First-principles data

Al<sub>3</sub>Ga<sub>2</sub>P<sub>5</sub> (R3m) / r2SCAN meta-GGA / theoretical smallest valence-to-conduction band gap at the same k-point 2.418 eV
C<sub>6</sub>H<sub>4</sub>BrNO (P2<sub>1</sub>), 2 GPa / DD-RSH-CAM / theoretical smallest valence-to-conduction band gap at the same k-point 3.962 eV
Pb<sub>4</sub>MgS<sub>5</sub> (R-3m), -1.5% uniaxial strain parallel to [11-20] / SCAN+rVV10 / theoretical smallest valence-to-conduction band gap at the same k-point 0.855 eV
P<sub>8</sub>Se<sub>11</sub>S (P1) / HSE06+D3(BJ) / theoretical smallest valence-to-conduction band gap at the same k-point 2.719 eV
GaInRb<sub>2</sub>As<sub>2</sub>O (Cm) / DD-RSH-CAM / theoretical smallest valence-to-conduction band gap at the same k-point 1.830 eV
MgCu2GeSe4 (I-4), on the lattice of MgCu2SnSe4 / HSE06 hybrid DFT / theoretical smallest valence-to-conduction band gap at the same k-point 1.103 eV
Si<sub>2</sub>CN<sub>4</sub> (Aea2), (010)-plane biaxial strain: -3% / DD-r2SCANH / theoretical smallest valence-to-conduction band gap at the same k-point 7.240 eV
PdK<sub>2</sub>S<sub>2</sub> (Cmc2<sub>1</sub>) / DD-RSH-CAM / theoretical smallest valence-to-conduction band gap at the same k-point 3.537 eV